DFT results

With r2SCAN+rVV10, we obtain for the reaction Si-CH3 + H2O → Si-OH + CH4 of one molecule with one Si-CH3 bond in p-OSG (SiCOH) with 2 CH3 per 3 Si (cell composition Si27C18O45H54) (at the transition state for a single 1.83 Å bond selected for its low TS energy, attacked Si coordinated by 3 O and 1 C, leaving C by 3 H and 1 Si at 110°, 110° and 112° to that bond) (remark: the glass is a bond-switching model) a Bader charge of the attacked Si of 3.21 e, a Bader charge of the leaving C of -0.60 e, a Bader charge of the molecule's O of -1.39 e and a Bader charge of the transferred H of 0.46 e.

With r2SCAN+rVV10, we obtain for the reaction Si-O + H2O → Si-OH + H-O of one molecule with one Si-O bond in amorphous SiO2 of ordinary density, built by bond switching (at one 1.64 Å bond picked for a low product, with the attacked Si bonded to 4 O, and the leaving O to 2 Si at an angle of 143° to the bond, with the molecule beside it, before it reacts) (remark: the glass is a bond-switching model) a Bader charge of the attacked Si of 3.26 e, a Bader charge of the leaving O of -1.64 e, a Bader charge of the molecule's O of -1.24 e and a Bader charge of the transferred H of 0.62 e.

Calculations on the reaction Si-N + HF → Si-F + H-N of one molecule with one Si-N bond in SiBCN (amorphous, 8 at% H, model formula Si28B24N54C8H10) (at one 1.86 Å bond picked for a low transition state, with the attacked Si bonded to 3 N and 1 C, and the leaving N to 3 Si at angles of 107° and 119° to the bond, with the molecule beside it, before it reacts) with r2SCAN+rVV10 (remark: the glass is a bond-switching model) yield a Bader charge of the attacked Si of 2.88 e, a Bader charge of the leaving N of -2.20 e, a Bader charge of the molecule's F of -0.82 e and a Bader charge of the transferred H of 0.70 e.

Calculations on the reaction Si-O + NH3 → Si-NH2 + H-O of one molecule with one Si-O bond in amorphous Al2SiO5 (at one 1.66 Å bond picked as typical, with the attacked Si bonded to 4 O, and the leaving O to 1 Si and 2 Al at angles of 106° and 116° to the bond, at the transition state) with r2SCAN+rVV10 (remark: a learned potential made the glass; other bonds change too; the attacked bond doesn't fully break) yield a Bader charge of the attacked Si of 3.20 e, a Bader charge of the leaving O of -1.56 e, a Bader charge of the molecule's N of -1.61 e and a Bader charge of the transferred H of 0.68 e.

Calculations on the reaction Si-CH3 + NH3 → Si-NH2 + CH4 of one molecule with one Si-CH3 bond in OSG (SiCOH) with one methyl group per Si atom (modeled as Si22C22O33H66) (one representative site, still adsorbate-free, r(Si–C) = 1.84 Å, first shell of attacked Si: 3 O + 1 C, of leaving C: 3 H + 1 Si, at 109°, 111° and 113° from the C–Si bond) with r2SCAN+rVV10 (remark: the glass is a bond-switching model) yield a Bader charge of the attacked Si of 3.15 e and a Bader charge of the leaving C of -0.74 e.

With r2SCAN+rVV10, we obtain for the reaction Si-N + H2 → Si-H + H-N of one molecule with one Si-N bond in SiOCN (amorphous, 11 at% H, model formula Si40O40N18C10H14) (at one 1.77 Å bond picked as typical, with the attacked Si bonded to 1 O, 2 N and 1 C, and the leaving N to 3 Si at angles of 107° and 122° to the bond, with the molecule beside it, before it reacts) (remark: the glass is a bond-switching model) a Bader charge of the attacked Si of 3.03 e, a Bader charge of the leaving N of -2.30 e, a Bader charge of the molecule's attacking H of -0.07 e and a Bader charge of the transferred H of 0.05 e.

Calculations on the reaction Si-H + HBr → Si-Br + H2 of one molecule with one Si-H bond in hydrogenated amorphous silicon carbonitride (a-SiCN:H, 39 at.% H, Si36N22C28H54 cell) (at one 1.49 Å bond picked for a low product, with the attacked Si bonded to 1 H and 3 N, and the leaving H to 1 Si, before the molecule comes) with r2SCAN+rVV10 (remark: the glass is a bond-switching model) yield a Bader charge of the attacked Si of 2.97 e and a Bader charge of the leaving H of -0.68 e.

Calculations on the reaction Si-C + H2 → Si-H + H-C of one molecule with one Si-C bond in a-SiC:H with 42 at.% H (modeled as Si40C44H60) (at one 1.97 Å bond picked for a low transition state, with the attacked Si bonded to 3 C and 1 Si, and the leaving C to 2 H and 2 Si at angles of 103°, 110° and 130° to the bond, at the transition state) with r2SCAN+rVV10 (remark: the glass is a bond-switching model; other bonds change too) yield a Bader charge of the attacked Si of 2.11 e, a Bader charge of the leaving C of -1.15 e, a Bader charge of the molecule's attacking H of -0.38 e and a Bader charge of the transferred H of 0.10 e.

Calculations on the reaction Si-H + HF → Si-F + H2 of one molecule with one Si-H bond in amorphous SiN:H network in which H makes up 20% of the atoms (Si44N62H26 cell) (at one 1.48 Å bond picked for a low transition state, with the attacked Si bonded to H at 1.48, N at 1.69, N at 1.72 and N at 1.78 Å, and the leaving H to 1 Si, in the product) with r2SCAN+rVV10 (remark: the glass is a bond-switching model) yield a Bader charge of the attacked Si of 3.15 e and a Bader charge of the molecule's F of -0.88 e.

Calculations on the reaction Si-C + HF → Si-F + H-C of one molecule with one Si-C bond in OSG network (SiCOH) of composition Si32C16O48H32 whose bridging units are 25% CH2 (pre-reactive complex, single site picked for low TS energy, d(Si–C) = 1.86 Å, attacked Si coordination 2 O + 2 C, leaving C coordination 2 H + 2 Si, angles to the bond at C = 105°, 106°, 126°) with r2SCAN+rVV10 (remark: the glass is a bond-switching model) yield a Bader charge of the attacked Si of 3.04 e, a Bader charge of the leaving C of -1.46 e, a Bader charge of the molecule's F of -0.80 e and a Bader charge of the transferred H of 0.75 e.

With r2SCAN+rVV10, we obtain for the reaction Si-O + H2 → Si-H + H-O of one molecule with one Si-O bond in Si30C10O55H30 model of organosilicate glass (SiCOH) with a methyl-to-silicon ratio of 1:3 (TS, one representative site with initial d(Si–O) = 1.61 Å and ∠Si–O–Si = 142°, attacked Si neighbors 4 O, leaving O neighbors 2 Si) (remark: the glass is a bond-switching model) a Bader charge of the attacked Si of 3.21 e, a Bader charge of the leaving O of -1.54 e, a Bader charge of the molecule's attacking H of -0.62 e and a Bader charge of the transferred H of 0.56 e.

Calculations on the reaction Si-O + HF → Si-F + H-O of one molecule with one Si-O bond in a-Hf2Si2O5N2 (at one 1.6 Å bond picked for a low transition state, with the attacked Si bonded to 3 O and 1 N, and the leaving O to 1 Si and 1 Hf at an angle of 137° to the bond, with the molecule beside it, before it reacts) with r2SCAN+rVV10 (remark: a learned potential made the glass; other bonds change too) yield a Bader charge of the attacked Si of 3.18 e, a Bader charge of the leaving O of -1.49 e, a Bader charge of the molecule's F of -0.79 e and a Bader charge of the transferred H of 0.70 e.

With r2SCAN+rVV10, we obtain for the reaction Si-Si + H2O → Si-OH + H-Si of one molecule with one Si-Si bond in x = 1.75 composition of a-SiOₓ modeled by Si40O70 (at one 2.35 Å bond picked for a low product and as typical, with the attacked Si bonded to 3 O and 1 Si, and the leaving Si to 3 O and 1 Si at angles of 102°, 103° and 132° to the bond, in the product) (remark: the glass is a bond-switching model) a Bader charge of the attacked Si of 3.25 e, a Bader charge of the leaving Si of 3.13 e, a Bader charge of the molecule's O of -1.47 e and a Bader charge of the transferred H of -0.66 e.

Calculations on the reaction Si-O + H2 → Si-H + H-O of one molecule with one Si-O bond in borophosphosilicate glass (BPSG) with 3 B and 2 P atoms per 14 Si atoms (Si28B6P4O75 cell) (at one 1.62 Å bond picked for a low product, with the attacked Si bonded to 4 O, and the leaving O to 1 B and 1 Si at an angle of 121° to the bond, in the product) with r2SCAN+rVV10 (remark: the glass is a bond-switching model; other bonds change too) yield a Bader charge of the attacked Si of 3.10 e, a Bader charge of the leaving O of -1.44 e, a Bader charge of the molecule's attacking H of -0.62 e and a Bader charge of the transferred H of 0.65 e.

With r2SCAN+rVV10, we obtain for the reaction Si-O + H2 → Si-H + H-O of one molecule with one Si-O bond in amorphous Si2N2O (at one 1.63 Å bond picked for a low transition state, with the attacked Si bonded to 3 O and 1 N, and the leaving O to 2 Si at an angle of 120° to the bond, before the molecule comes) (remark: a learned potential made the glass) a Bader charge of the attacked Si of 3.19 e and a Bader charge of the leaving O of -1.62 e.

Calculations on the reaction Si-O + H2 → Si-H + H-O of one molecule with one Si-O bond in hydrogen-free silicon oxycarbide glass with 9 atomic percent carbon (simulated as Si42C10O64) (TS, one representative site with initial d(Si–O) = 1.61 Å and ∠Si–O–Si = 129°, attacked Si neighbors 4 O, leaving O neighbors 2 Si) with r2SCAN+rVV10 (remark: the glass is a bond-switching model; the attacked bond doesn't fully break) yield a Bader charge of the attacked Si of 3.21 e, a Bader charge of the leaving O of -1.52 e, a Bader charge of the molecule's attacking H of -0.59 e and a Bader charge of the transferred H of 0.54 e.